DFT results

clean W(110), tris(dimethylamino)silane adsorbed on a full inhibitor layer of aniline (bound by aniline → C6H6N* + ½ H2; 2.0 per nm²), less one molecule per cell,, 1.48 nm² cell | optB88-vdW//r2SCAN+rVV10 (remark: not checked against measurements) | ΔE_ads for the molecularly adsorbed state (negative = stable) -1.34 eV
a-SiBCN (8 at.% H, Si28B24N54C8H10 supercell), reaction B-N + NH3 → B-NH2 + H-N of one molecule with one B-N bond, at one 1.58 Å bond picked as typical, with the attacked B bonded to 3 N, and the leaving N to 3 B and 1 Si at angles of 103°, 106° and 136° to the bond | r2SCAN+rVV10 (remark: the glass is a bond-switching model; other bonds change too; this glass's gap and easiest reactions may be those of defects) | zero-point vibrational energy correction for the pre-reactive complex with respect to the separated molecule and glass 0.17 eV | zero-point contribution to the energy of reaction (referenced to the isolated molecule and pristine glass) 0.23 eV
gaseous SbOBr3⁻, doublet, anion of: tribromooxoantimony | ωB97X-D3(BJ) | Hirshfeld atomic charge of Sb 0.42 e | Hirshfeld atomic charge of O -0.51 e | minimum Hirshfeld atomic charge q(Br) -0.32 e | most positive bromine Hirshfeld atomic charge -0.27 e | Hirshfeld spin density on Sb 0.25 | Hirshfeld spin density on O 0.12
the gas-phase dissociative ionization e⁻ + TaCl5(C2H4) → TaCl4(C2H4) + Cl⁺ + 2 e⁻ | r2SCAN-D4//ωB97X-D3(BJ) (remark: not checked against measurements) | thermochemical threshold at 0 K 16.51 eV
otherwise H-passivated (110) surface of Ge, band of the Ge-H stretch of GeH bonded to three Ge (3 modes per cell) at the reacting site after the step H2S(g) → SH* + H* (at two bonded surface atoms (bare Ge and bare Ge)), 1.4 nm² cell | rev-vdW-DF2 (remark: not checked against measurements; the product may have lower forms) | surface-normal component of the infrared intensity per cell 32 km/mol
glassy In2O3, O atom (of a hydroxyl; neighbours In at 2.24 Å (which has 6 O), In at 2.26 Å (6 O), In at 2.27 Å (6 O); H at 0.996 Å; 1.0 Å from the defect) at interstitial H (charge -1; as a hydroxyl; nearest metals In at 2.9 Å, In at 2.9 Å, In at 2.9 Å, In at 3.0 Å and In at 3.0 Å) | HSE06 on r2SCAN geometries (remark: such values missed their lab check; a learned potential made the glass; it may ionize in a larger cell; metals trap two of the electrons, and in HSE06 such forms are almost never as stable as charge +1; includes a lasting rearrangement of the glass) | electric quadrupole coupling constant C_Q of the O-17 nucleus -5.02 MHz | electric-field-gradient (EFG) asymmetry η 0.16
solid Ti(C5Me5)(C3H3N2)Cl2 (C3H3N2 has SMILES c1cn[n-]c1), molecular crystal, space group P21/c, 4 formula units per primitive cell | rev-vdW-DF2 (remark: this method missed its lab check on differences between like compounds; this functional's sublimation energies depend on the pseudopotentials) | vibrationless sublimation energy Δ_subE at 0 K 126.8 kJ mol⁻¹ | heat of sublimation at 298 K (approximated as static energy − 2RT) 121.9 kJ mol⁻¹ | crystal dissociation energy into unrelaxed monomers 134.3 kJ mol⁻¹ | ΔE_relax (isolated molecule, crystal geometry → optimized geometry) -7.5 kJ mol⁻¹
pristine TiN(100), MoO2Cl2 adsorbed on a full inhibitor layer of butylamine (bound by BuNH2 → C4H10N* + ½ H2; 5.6 per nm²), 1.78 nm² cell | transition-state theory on optB88-vdW//r2SCAN+rVV10 (remark: not checked against measurements; it binds more strongly between the inhibitors; with estimated vibrations) | Arrhenius desorption activation energy of the intact molecule at 400 °C 0.56 eV | log10 of the rate coefficient for molecular desorption in s⁻¹ at 250 °C 11.0 | log10 of the rate coefficient for molecular desorption in s⁻¹ at 400 °C 12.2 | log10 of the rate coefficient for molecular desorption in s⁻¹ at 550 °C 13.0
HCO on CO-precovered Rh(111) (6.0 CO/nm²), 1.01 nm² cell | optB88-vdW//rev-vdW-DF2 (remark: the same calculation in rev-vdW-DF2 missed its lab check on clean surfaces; an adsorbed state may be short-lived) | change in adsorbate binding energy from the clean surface (positive = weakened, negative = strengthened) -0.03 eV
a-InGaZnO4 obtained at a quenching rate of 3 K ps⁻¹, In atom (bonded to 5 O; 2.82 Å from the defect) at an O vacancy (charge +2; the missing O was bonded to 2 In, 1 Ga and 1 Zn; nearest metals In at 2.0 Å, Zn at 2.1 Å, Ga at 2.3 Å, In at 2.8 Å and In at 2.8 Å) | DFT-r2SCAN (remark: not checked against measurements; a learned potential made the glass; includes a lasting rearrangement of the glass; without the cell's charged background, about 0.2 eV higher per unit of positive charge; with the core hole its sign may differ) | initial-state In 1s core-level binding energy shift relative to the In average in the defect-free film 0.04 eV | change in the atom's initial-state In 1s binding energy on introducing the defect 0.07 eV
amorphous Si3N4 with 4.3 NH2 and 4.3 NH per nm², reaction N-H* + Ru(tmm)(CO)3 → N-Ru(CO)3(tmm·H)* (Ru(tmm)(CO)3 = tricarbonyl(trimethylenemethane)ruthenium) at a full inhibitor layer of butyltrihydroxysilane (bound by Si(nBu)(OH)3 + NH2* → SiC4H11O3* + NH3; 3.4 per nm²), less one molecule per cell,, 1.16 nm² cell | r2SCAN+rVV10 (remark: not checked against measurements; its edge-sharing tetrahedra may be unusually reactive; one patch of a glass that a learned potential made; the reference layer relaxed to a lower form; the slab has a lower form) | transition-state energy relative to the separated reactants 1.24 eV | barrier height measured from the adsorbed state 1.97 eV | transition-state energy difference between the inhibited and uninhibited surfaces (inhibited − uninhibited, each at its best site) 0.87 eV | reaction energy to the adsorbed products, relative to the separated reactants 0.63 eV
clean Co(0001), Si atom (in C3H7ClSi; bonded to C and Cl, and to 2 Co of the surface) of reacted Si(nPr)Cl3 (split into C3H7ClSi (on Co) and 2 × Cl (on Co)), coverage 1.19 per nm² | PBEsol ΔSCF on r2SCAN+rVV10 geometries (remark: its lab check passed, but had no case like this; other products may be lower) | Si 2p3/2 core-level binding energy relative to EF (calibrated against one experimental peak) 99.96 eV
a-GaZnO (Ga:Zn = 5:1), O atom (neighbours Ga at 1.86 Å (which has 4 O), Ga at 1.89 Å (3 O), Ga at 1.91 Å (5 O); 3.21 Å from the defect) at an O vacancy (charge +1; the missing O was bonded to 3 Ga; nearest metals Ga at 1.6 Å, Ga at 1.7 Å, Ga at 2.6 Å, Ga at 3.3 Å and Ga at 3.4 Å) | DFT-r2SCAN (remark: not checked against measurements; a learned potential made the glass; the structure isn't a minimum in HSE06; this form is never the stable one in HSE06) | one-third of the trace of the ¹⁷O hyperfine tensor -16.7 MHz | smallest-magnitude ¹⁷O A-tensor principal component -7.5 MHz | ¹⁷O hyperfine coupling Ayy (intermediate-magnitude principal value) -7.7 MHz | largest-magnitude principal value of the ¹⁷O hyperfine tensor -34.8 MHz
wurtzite Al0.67Sc0.33N with Zn on 2.08% of the cation sites and Ti on 2.08% of the cation sites, stress-free, one quasi-random Al30Sc16TiZnN48 cell | DFT-PBEsol | static dielectric constant in the c-plane, strain-clamped 10.23 | clamped static relative permittivity along the c axis 14.80
α-quartz SiO2(0001) with 9.7 geminal silanols per nm², after adsorbing 4.2 HF per nm², removal of one surface atom as H2O(g), 1.44 nm² cell | HSE06//r2SCAN+rVV10 (remark: not checked against measurements; a rebuilt layer, which a real surface needn't reach; an upper bound) | E_removal (easiest site found, any ligands from the surface) 0.48 eV
B2 adsorbed on Ni-terminated δ-Ni2Si(100) (axes b < a < c) | optB88-vdW//rev-vdW-DF2 (remark: the same calculation in rev-vdW-DF2 missed its lab check) | E_f (vs. BH3(g), H2(g)) -0.76 eV
a-InZnO (In:Zn = 5:1), In atom (neighbours O at 2.12, 2.15, 2.20, 2.21 and 2.30 Å; nearest metal In at 3.16 Å; 3.34 Å from the defect) at an O vacancy (charge +2; the missing O was bonded to 3 In; nearest metals In at 2.0 Å, In at 2.3 Å, In at 2.7 Å, In at 3.2 Å and In at 3.3 Å) | HSE06 on r2SCAN geometries (remark: such values missed their lab check, which had only other elements; a learned potential made the glass) | ¹¹⁵In nuclear quadrupole coupling constant (C_Q) -245 MHz | electric-field-gradient (EFG) asymmetry η 0.63
OH adsorbed on hydroxylated anatase TiO2(001), with 4.7 terminal OH per nm², coverage 0.78 per nm², intact | RPBE-D3//r2SCAN+rVV10 (remark: not checked against measurements; the real surface's reconstruction is left out) | energy of adsorption, negative when adsorption is favorable -0.73 eV
MoOBr4 adsorbed on the Mo(110) surface | rev-vdW-DF2 (remark: some starts fell apart, so it may be short-lived) | shortest bond between an Mo atom of the adsorbate and an Mo atom of the surface 2.51 Å | shortest Br–Mo bond length between adsorbate and surface 2.64 Å | shortest O–Mo bond length between adsorbate and surface 2.10 Å | longest Mo–Br bond in the adsorbed species 2.83 Å | Mo–O bond distance in the adsorbate 2.26 Å
regular network O atom close to the interface of amorphous Al2O3 on amorphous InGaZn4O7, 6.4 Å into the amorphous InGaZn4O7 from interface 1, total charge +1, reaction: O-H → H on another O, sought towards the channel's middle | DFT-r2SCAN (remark: one path at one site in one model; the products have a lower arrangement; not checked against measurements) | reverse barrier 0.48 eV | reaction energy ΔEr (EFS − EIS) 0.07 eV
Y-doped Pca21 HfO2 (Y_Hf + V_O pair at a head-to-tail 90° DW, wall plane (011)), a twin that exchanges b and c, by the operation (a,c,b), charge +1, defect at (0, 0, 0) and (0.25, -0.25, -0.25) of the non-polar parent's cell, 3-fold O site, one defect per 74 Å² of wall, wall moving with oxygen staying in its cation tetrahedron | HSE06 on r2SCAN+rVV10 geometries (remark: not checked against measurements) | energy barrier for moving the defect-free domain wall over the same wall area 0.060 eV
electron-attachment-induced dissociation of gaseous ZrS into S⁻ and a neutral zirconium atom | ωB97M-V//ωB97X-D3(BJ) (remark: not checked against measurements; a ground state's spin is unsure; spin-contaminated; an atom's spin-orbit lowering may be too small) | thermochemical threshold at 0 K 3.33 eV
F_N in a stack of (010)-oriented m-HfO2 between (001)-oriented TiN electrodes with an O excess of 3.7 nm⁻², in the electrode's outer plane at interface 1, at a site bonded to 5 Ti, 9.4×10¹³ per cm² | DFT-PBEsol (remark: one site in one model; not checked against measurements) | E_f(EF,electrode) relative to molecular F2 and molecular N2 -1.96 eV
beryllium (space group P6_3/mmc), four-layer ABC-stacked (cubic) inclusion on (0001), both faces together | RPBE on r2SCAN geometries (remark: not checked against measurements) | fault energy per unit area 1093 mJ/m²
Cu + La system (two neutral atoms in free space), lowest electronic state found | scalar-relativistic r2SCAN | ΔE from the lowest to the next-lowest electronic configuration found at R = 0.3 Å 0.75 eV | ΔE from the lowest to the next-lowest electronic configuration found at R = 0.35 Å 0.80 eV | ΔE from the lowest to the next-lowest electronic configuration found at R = 0.4 Å 0.72 eV | ΔE from the lowest to the next-lowest electronic configuration found at R = 0.5 Å 0.22 eV | ΔE from the lowest to the next-lowest electronic configuration found at R = 0.7 Å 0.12 eV | ΔE from the lowest to the next-lowest electronic configuration found at R = 0.8 Å 0.05 eV
gas-phase dissociative electron attachment e⁻ + Ge(OH)(OtBu) → Ge(OtBu) + OH⁻ | r2SCAN-D4//ωB97X-D3(BJ) (remark: not checked against measurements) | thermochemical threshold at 0 K 2.81 eV
gas-phase dissociation SiMe(NHMe)⁺ → Si(NHMe) + CH3⁺ | ωB97M-V//ωB97X-D3(BJ) (remark: not checked against measurements) | dissociation energy at 0 K 5.14 eV
interstitial Mo in amorphous Ta2O5, charge +5, mean over cells | r2SCAN+rVV10 on r2SCAN geometries (remark: not checked against measurements; a learned potential made the glass; a saddle is unconfirmed; a lower path may be missing) | migration barrier over 10 Å from the lowest-energy site 3.89 eV
gaseous CoBr(CO)3, name: bromotricarbonylcobalt | PBE0-D3(BJ)//ωB97X-D3(BJ) (remark: a ground state's spin is unsure) | electronic energy of the singlet state with respect to the triplet state 0.43 eV
gas-phase dissociation CuH(dmap)⁻ → Cu(dmap)⁻ + H, dmap: 1-dimethylamino-2-propoxo | ωB97M-V//ωB97X-D3(BJ) (remark: not checked against measurements) | dissociation energy at 0 K 3.67 eV
molybdenum on the Ru sublattice at the Σ3 (112)[1-10] symmetric tilt grain boundary in RuAl with the CsCl structure, 2.29 solute atoms per nm² | PBEsol + Landauer transport (remark: the same calculation in r2SCAN missed its lab check on pure metals' clean boundaries; may not be converged) | solute-induced increase in specific grain boundary resistance 0.321 fΩ m² | area-specific resistance 0.944 fΩ m² | average electron reflection coefficient 56.3 % | area-normalised Landauer conductance, G/A 0.5971 ×10¹⁵ S/m²
titanium disilicide (space group Fddd), platinum impurity atoms dissolved, rich limits set by the pure elements or spontaneous vacancies, ignoring other compounds | optB86b-vdW on r2SCAN geometries (remark: not checked against measurements) | activation energy for interstitial diffusion at equilibrium under Ti-rich conditions, referenced to the most stable site 2.83 eV | activation energy for interstitial diffusion at equilibrium under Si-rich conditions, referenced to the most stable site 3.10 eV